Simulation summary

Crystal & Space group & Case & measured & Functional & Remark & Surface energy [J/m2] \\
\hline
orthorhombic W2MoSi6 & Fmmm & (110) slab, 7.9 Å film & - & DFT (PBE) & - & 2.43 \\
rock-salt NaBr & Fm-3m & (110) surface, 10.6 Å film & NaBr (Fm-3m): surface energy 0.178 J/m² ((001) face, extrapolated to 0 K, cleavage or contact angle) & PET-MAD-S 1.6 (machine-learned potential) & - & 0.33 \\
hcp Ru & P63/mmc & (10-10) slab, 7.0 Å film & - & EAM (force field) & - & 2.93 \\
BiGaO3 & C2/m & (001) surface, 6.9 Å film & - & DFT (PBE) & - & 0.31 \\
monoclinic Ti2SiGe & C2/m & (100) slab, 6.5 Å film & - & DFT (PBEsol) & - & 1.21 \\
La3Sc & Imm2 & (100) surface, 7.2 Å film & - & DFT (PBEsol) & - & 0.93 \\
orthorhombic In2B & Pnnm & (001) slab, 3.8 Å film & - & PBE+D4 & doubtful: it includes the strain energy of another functional's geometry & 0.78 \\
fluorite-type CoSi2 & Fm-3m & (111) slab, 12.4 Å film & - & SevenNet-0 (machine-learned potential) & - & 0.86 \\